DFT results

At the DFT-r2SCAN level, tetragonal MgAg2SiPo4 [I-4] shows a magnetic moment of 0.00 μB per atom.
At the DFT-HSE06 level, monoclinic potassium bismuth oxide (K15Bi17O32) [C2] shows a calculated band gap of 0.56 eV.
According to DFT-HSE06, orthorhombic zinc gallium arsenide (ZnGaAs3) [Pnn2] has a calculated least direct gap of 1.50 eV.
According to DFT-r2SCAN, triclinic KW2SbO8 [P-1] has a density of 5.91 g/cm³, an energy above competing phases of 35 meV/atom and a cohesive energy of 5.64 eV/atom.
According to r2SCAN+rVV10, the monoclinic B4O5N3H7 (001) surface [P21] has an ionization energy of 6.53 eV.
At the Meep, on PBEsol with the gap of HSE06 level, tetragonal Zr2Rh2GeTe [P-4m2] (gap: HSE06, wavelength: 365, period: 100, width: 30, height: 150) shows a wire-grid extinction ratio at 365 nm of 47.7 dB and a wire-grid transmittance at 365 nm of 60 %.
According to DFT-r2SCAN, the perovskite BiInO3 (001) surface [Pna21] (remark: may be polar) has a surface energy of 0.90 J/m².
At the DFT-r2SCAN level, the (100) surface of LiNb6Ir [Pm-3] shows a surface energy of 2.31 J/m².